Within r2SCAN+rVV10, Na6AgBr8 (Fm-3m) is found to have a reflectance (450 nm) of 8 %, a reflectance (550 nm) of 4 %, a reflectance (633 nm) of 7 % and a reflectance (650 nm) of 8 %.

tetragonal Al₈HfMn₄ (I4/mmm) was studied in DFT (r2SCAN), where its states at the Fermi level per eV per atom of its element (Hf 5d) equals 0.50, its states at the Fermi level per eV per atom of its element (Mn 3d) equals 0.89 and its states at the Fermi level per eV per atom of its element (Al 3p) equals 0.18.

orthorhombic B₂Ru₂Zn (Cmmm) was studied in DFT (r2SCAN) (remark: metallic, and in good metals electrons carry most of the heat), where its bulk over shear modulus equals 2.17, its longitudinal sound speed equals 6.18 km/s, its transverse sound speed equals 3.30 km/s, its mean sound speed equals 3.69 km/s, its Debye temperature equals 502 K and its minimum lattice thermal conductivity equals 1.5 W/(m K).

cubic Ga₆Mg₂₂Sr (Fm3̄m) was studied in DFT (r2SCAN), where its nearest neighbours (Mg–Ga) equals 2.70 Å, its nearest neighbours (Mg–Mg) equals 2.90 Å and its nearest neighbours (Sr–Mg) equals 3.42 Å.

monoclinic AcK₃Pu₂Te₆ (C2/m) was studied in r2SCAN+rVV10, where its mean Bader charge (K) equals 0.80 e, its mean Bader charge (Ac) equals 1.91 e, its mean Bader charge (Pu) equals 1.64 e and its mean Bader charge (Te) equals -1.26 e.

BaCaAu2 (Amm2) was studied in DFT (r2SCAN), where its unscreened plasma energy of free electrons equals 3.79 eV, its least unscreened plasma energy over polarisations equals 2.95 eV, its lowest plasmon equals 2.14 eV, its width of clear window above plasmon equals 0.00 eV, its plasmonic quality −ε1/ε2 at 633 nm equals 0.54 and its sunlight absorbed by an opaque piece equals 45 %.

Within r2SCAN+U, LiZnFeF6 (P321) is found to have a formation energy of -2.76 eV/atom.

cubic Ga₂La₅Ru₃ (I2₁3) was studied in DFT (r2SCAN), where its bulk modulus equals 75 GPa.